First-principles data

We ran DD-PBE0 on HSE06 geometries on yttrium on the aluminum site neighboring boron on the aluminum site in aluminum nitride (AlN) (charge -1, spin 1/2, about Cs symmetry, nucleus: Al with 4 N at 1.85 to 1.90 Å, 4.6 Å from the atom with the most spin) and found that its ²⁷Al nuclear quadrupole coupling constant (NQCC) is 2.45 MHz and its site spin magnetisation (Voronoi-cell integration) is 0.007 electrons.